| compound | symmetry | method | result | lab value |
|---|---|---|---|---|
| La<sub>3</sub>Pd<sub>2</sub>Ga<sub>3</sub> | P-62m, hexagonal | r2SCAN | mean Bader basin volume (La) 22.6 Å³; mean Bader basin volume (Pd) 24.0 Å³; mean Bader basin volume (Ga) 25.1 Å³ | - |
| C10H8CdCl2N2 | C2/c | r2SCAN+rVV10 | bulk over shear modulus 2.96; longitudinal sound speed 3.26 km/s; transverse sound speed 1.57 km/s; mean sound speed 1.77 km/s; Debye temperature 235 K; minimum lattice thermal conductivity 0.71 W/(m K) | - |
| TlCdZrF<sub>7</sub> | Cmcm, orthorhombic | r2SCAN + spin-orbit coupling | valence spin splitting 0.00 meV; valence spin splitting coefficient α 0.00 eV Å; conduction spin splitting 0.00 meV; conduction spin splitting coefficient α 0.00 eV Å | - |
| Sr2CrNbO6 | C2/m | r2SCAN+U | distance to the next valence band of its spin 0.28 eV | - |
| Sc<sub>2</sub>Ru<sub>2</sub>In | Immm, orthorhombic | r2SCAN | interband ε2 (3 eV) 15; interband ε2 (5 eV) 7.8 | - |
| CuAl2-type Fe<sub>2</sub>B | - | r2SCAN | reflectance (450 nm) 52 %; reflectance (550 nm) 54 %; reflectance (633 nm) 54 %; reflectance (650 nm) 54 % | - |
| Sc2ZnB6 | Pbam | r2SCAN | mean interband ε2 from 800 to 2500 nm 26 | - |
| Fe<sub>2</sub>TaSn | Fm-3m, cubic | r2SCAN | permittivity at 633 nm (ε1) 6.3; permittivity at 633 nm (ε2) 22 | - |
| Ag<sub>6</sub>BrCl<sub>5</sub> | P3m1, trigonal | r2SCAN+rVV10 | distance to the next valence band 0.00 eV | - |
| Ca5Mg2Zn | Pbam | r2SCAN | states at the Fermi level per eV per atom of its element (Ca 3d) 0.79; states at the Fermi level per eV per atom of its element (Zn 3d) 0.006 | - |
| TlAgSbBr6 | P-31c | r2SCAN+rVV10 | colour CIELAB (L*) 49; colour CIELAB (a*) -2; colour CIELAB (b*) -5; colour CIELAB (C*) 6 | - |
| Zr<sub>6</sub>RhCu<sub>5</sub> | Cmmm, orthorhombic | r2SCAN | elastic constant (C44) 43.8 GPa; elastic constant (C55) 45.0 GPa; elastic constant (C66) 25.5 GPa | - |
| Ra2NpO2(PO4)2 | C2/m | r2SCAN | calculated least direct gap 1.49 eV; calculated band gap with spin-orbit coupling 1.09 eV | - |
| ScFeGa | C2/m, monoclinic | r2SCAN | site moments (Sc) -0.33 μB; site moments (Fe) 2.52 μB; site moments (Ga) -0.04 μB | - |
| monoclinic BaIrO3 | C2/m | HSE06 | calculated band gap 0.5 eV | BaIrO3 (9R, C2/m): optical gap = 0.15 eV (single crystal, approximate, gap opening below the 180 K magnetic transition) |
| La<sub>2</sub>FeCo<sub>3</sub> | Cm, monoclinic | r2SCAN | plasma frequency 1.98 eV; rms Fermi velocity 2.11 ×10⁵ m/s; resistivity times mean free path 28.1 ×10⁻¹⁶ Ω m²; lowest plasma frequency 1.32 eV; highest plasma frequency 2.34 eV; resistivity times mean free path along best axis 20.7 ×10⁻¹⁶ Ω m² | - |
| Sc3MoC3 | Cmcm | r2SCAN | absorption of a small sphere in water (400 to 700 nm) 16 μm²/μm³; absorption of a small sphere in water (700 to 1350 nm) 5.3 μm²/μm³ | - |
| pure-silica chabazite (SiO2) | R-3m | r2SCAN | electron density of states mass 0.70 m_e; effective density of conduction states at 300 K 1.5e+19 per cm³; distance to the next conduction band 1.51 eV; hole density of states mass 23 m_e; effective density of valence states at 300 K 2.7e+21 per cm³; distance to the next valence band 0.00 eV | - |
| YNiBC | P4/nmm | r2SCAN | colour CIELAB (L*) 75; colour CIELAB (a*) -1; colour CIELAB (b*) 2; colour CIELAB (C*) 2 | - |
| Ca<sub>2</sub>BiGaO<sub>6</sub> | P2<sub>1</sub>/c, monoclinic | HSE06 | calculated band gap 2.8 eV | - |
| BaLa<sub>2</sub>F<sub>8</sub> | P4/mmm, tetragonal | r2SCAN | volume 19 Å³/atom | - |
| FrMnInF<sub>6</sub> | Imma, orthorhombic | r2SCAN+U | electron density of states mass 0.54 m_e; effective density of conduction states at 300 K 1e+19 per cm³; distance to the next conduction band of its spin 2.60 eV; hole mass 32 m_e; hole density of states mass 18 m_e; effective density of valence states at 300 K 1.8e+21 per cm³ | - |
| G-phase Nb<sub>6</sub>Co<sub>16</sub>Ge<sub>7</sub> | - | r2SCAN | electrons per atom (filled shells, Ge 4p) 3.2; band centre from the Fermi level (filled shells, Ge 4p) -4.62 eV | - |
| NbRh6Ir2 | C2/m | r2SCAN | states at the Fermi level 1.03 per eV per atom | - |
| RbCuO<sub>2</sub> | Cmcm, orthorhombic | r2SCAN | distance to the next valence band 0.02 eV | - |
| Ca6Pd5Pt | Cmmm | r2SCAN | states at the Fermi level per eV per atom of its element (Ca 3d) 0.25; states at the Fermi level per eV per atom of its element (Pd 4d) 0.14; states at the Fermi level per eV per atom of its element (Pt 5d) 0.17 | - |
| Mg2ZnO3 | Cc | HSE06 | calculated least direct gap 4.16 eV; calculated band gap with spin-orbit coupling 4.16 eV | - |
| TaCo2B2 | P21/m | r2SCAN | states at the Fermi level per eV per atom of its element (Ta 5d) 0.54; states at the Fermi level per eV per atom of its element (Co 3d) 0.61; states at the Fermi level per eV per atom of its element (B 2p) 0.18 | - |
| KCaPuCl<sub>6</sub> | P-31c, trigonal | r2SCAN+U | mean Bader charge (K) 0.89 e; mean Bader charge (Ca) 1.60 e; mean Bader charge (Pu) 2.07 e; mean Bader charge (Cl) -0.76 e | - |
| KYGeS4 | P21 | r2SCAN+rVV10 | distance to the next valence band 0.06 eV | - |
| YbRhSn | P-62m, hexagonal | r2SCAN | shear modulus 32.2 GPa; Young's modulus 87.3 GPa; Poisson ratio 0.36; density 10.5 g/cm³; hydrostatic bulk modulus 101 GPa; universal anisotropy index 0.82 | - |
| Nb<sub>8</sub>In | I4/mmm, tetragonal | r2SCAN | elastic constant (C11) 198 GPa; elastic constant (C12) 163 GPa; elastic constant (C13) 129 GPa; elastic constant (C33) 240 GPa; elastic constant (C44) 48.5 GPa; elastic constant (C66) 28.2 GPa | - |